Compound	Symmetry	System	Functional	Lowest optical phonon at the zone centre (negative if imaginary) [cm⁻¹]
MgTe	R$\bar{3}$m	uniaxially strained by +1% along [11$\bar{2}$0]	rVV10	58.18
RhPt2Sn2	P-3m1	on the lattice of RhPt2Ga2	DFT-r2SCAN	89.55